SnHfGeSiO8 [Pmmm] by PBEsol (remark: doubtful: it includes the strain energy of another functional's geometry) => energy of mixing from SnGe2SiO8 and SnHf2SiO8 in the Pmmm structure 55.48 meV/atom